With r2SCAN+rVV10, we obtain for RbHCl2 (R-3m) a splitting of the top two valence bands of 0.00 eV.
Calculations on Li3Nd3W2O12 (Ia-3d) with r2SCAN yield a splitting of the top two valence bands of 0.00 eV.
Calculations on LiSb4F13 (I-4) with r2SCAN yield a splitting of the top two valence bands of 0.09 eV.
Calculations on RbSeH (P21/m) with r2SCAN+rVV10 yield a splitting of the top two valence bands of 0.00 eV.
Calculations on Cs5AuBi2 intermetallic (R-3m) with r2SCAN+rVV10 yield a splitting of the top two valence bands of 0.29 eV.
With r2SCAN, we obtain for LaAlF6 (R-3m) a splitting of the top two valence bands of 0.53 eV.
Calculations on Rb2IF5 (P-1) with r2SCAN yield a splitting of the top two valence bands of 0.25 eV.
Calculations on neodymium oxysulphide (P-3m1) with r2SCAN yield a splitting of the top two valence bands of 0.00 eV.
Calculations on the copper niobium fluoride CuNbF6 (Fm-3m) with r2SCAN yield a splitting of the top two valence bands of 0.00 eV.
Calculations on diarsenic pentasulfide (Fdd2) with r2SCAN+rVV10 yield a splitting of the top two valence bands of 0.00 eV.
With r2SCAN, we obtain for Mg2BN2Br (C2/c) a splitting of the top two valence bands of 0.27 eV.
Calculations on the barium hafnium zirconium oxide Ba3HfZr2O9 (P-3m1) with r2SCAN yield a splitting of the top two valence bands of 0.00 eV.
With r2SCAN+rVV10, we obtain for the strontium calcium telluride SrCa5Te6 (C2/m) a splitting of the top two valence bands of 0.00 eV.
Calculations on KSrYWO6 (F-43m) with r2SCAN yield a splitting of the top two valence bands of 0.00 eV.
With r2SCAN+rVV10, we obtain for C5H4ClNO (Fdd2) a splitting of the top two valence bands of 0.00 eV.
Calculations on C4H5N5O4 (Pc) with r2SCAN+rVV10 yield a splitting of the top two valence bands of 0.03 eV.
Calculations on the magnesium tin chloride MgSn3Cl8 (C222) with r2SCAN+rVV10 yield a splitting of the top two valence bands of 1.24 eV.
Calculations on BaH2 (Pnma) with r2SCAN yield a splitting of the top two valence bands of 0.00 eV.
Calculations on BaHg2O2Cl2 (P4/mbm) with r2SCAN yield a splitting of the top two valence bands of 0.00 eV.
With r2SCAN+rVV10, we obtain for C6H10N8O5 (P-1) a splitting of the top two valence bands of 0.02 eV.
With r2SCAN, we obtain for sodium hexafluoroniobate(V) (R-3) a splitting of the top two valence bands of 0.00 eV.
Calculations on Ba3In2Te6 (C2/c) with r2SCAN+rVV10 yield a splitting of the top two valence bands of 0.00 eV.
With r2SCAN+rVV10, we obtain for C10H8I2N2O2Pb (C2/c) a splitting of the top two valence bands of 0.00 eV.
With r2SCAN, we obtain for CaAl2As2O7 (R32) a splitting of the top two valence bands of 0.00 eV.
With r2SCAN+rVV10, we obtain for the rubidium silver sulfide RbAgS (Cmcm) a splitting of the top two valence bands of 0.32 eV.
Calculations on Ba3Sc2Bi4 intermetallic (C2/m) with r2SCAN+rVV10 yield a splitting of the top two valence bands of 0.02 eV.
With r2SCAN, we obtain for ZnSeO3 (Pnma) a splitting of the top two valence bands of 0.00 eV.
Calculations on FrSb(AsO4)2 (P-3) with r2SCAN yield a splitting of the top two valence bands of 0.00 eV.
Calculations on C3H10HgI3N (P21/c) with r2SCAN+rVV10 yield a splitting of the top two valence bands of 0.00 eV.
Calculations on the cesium potassium sodium arsenide CsKNaAs (P-3m1) with r2SCAN+rVV10 yield a splitting of the top two valence bands of 0.00 eV.
Calculations on Sn2SiS4 (Cm) with r2SCAN+rVV10 yield a splitting of the top two valence bands of 1.02 eV.
With r2SCAN, we obtain for CsSn intermetallic (P-43n) a splitting of the top two valence bands of 0.00 eV.